rhombohedral TiZrSnSe6 [R3], on the lattice of HfZrSnSe6 by rVV10 (remark: without LO-TO splitting) -> highest zone-center phonon 234 cm-1
cubic MgTiIr2 [Fm-3m] by PET-OMAD-S (machine-learned potential) (remark: without LO-TO splitting) -> highest zone-center phonon 353 cm-1
hexagonal Ti4GaSn [P-6m2], -4.5% biaxial strain in the (11-20) plane, other dimensions held by PBEsol (remark: without LO-TO splitting) -> highest zone-center phonon 375 cm-1
monoclinic AsSeCl [C2/m] by r²SCAN+D3(BJ) (remark: without LO-TO splitting) -> highest zone-center phonon 277 cm-1
AuAg4 [I4/m], at 5 GPa by HSE06 (remark: without LO-TO splitting) -> highest zone-center phonon 160 cm-1
trigonal SrEuCu2As2 [P-3m1] by r2SCAN (remark: without LO-TO splitting) -> highest zone-center phonon 209 cm-1
tetragonal ordered Mg0.5Cd0.5Te [P-4m2], -1.5% biaxial strain in the (001) plane by PBEsol (remark: without LO-TO splitting) -> highest zone-center phonon 263 cm-1
trigonal HgZn3STe3 [P3m1], +2.4% biaxial strain in the (10-10) plane by GAM (remark: without LO-TO splitting) -> highest zone-center phonon 260 cm-1
2H delafossite YCuO2, +0.5% biaxial strain in the (0001) plane by r2SCAN (remark: without LO-TO splitting) -> highest zone-center phonon 732 cm-1
wolframite-type scandium tantalate [P2/c], +1.5% biaxial strain in the (010) plane by r2SCAN (remark: without LO-TO splitting) -> highest zone-center phonon 815 cm-1
tetragonal MgCdPbZnSe4 [I-4], +1% uniaxial strain along [110] by PBEsol (remark: without LO-TO splitting) -> highest zone-center phonon 265 cm-1
tetragonal Ni2AgIn [P4/mmm] by HSE06 (remark: without LO-TO splitting) -> highest zone-center phonon 220 cm-1
rhombohedral KTlGe2Br6 [R3] by r2SCAN (remark: without LO-TO splitting) -> highest zone-center phonon 212 cm-1
tetragonal Y3Au2In [P4/mmm], +1% biaxial strain in the (100) plane by HSE06 (remark: without LO-TO splitting) -> highest zone-center phonon 166 cm-1
trigonal RhCu2 [P-3m1] by r2SCAN (remark: without LO-TO splitting) -> highest zone-center phonon 248 cm-1
tetragonal ordered Ga0.8Al0.2N [I-4m2] by PBEsol (remark: without LO-TO splitting) -> highest zone-center phonon 760 cm-1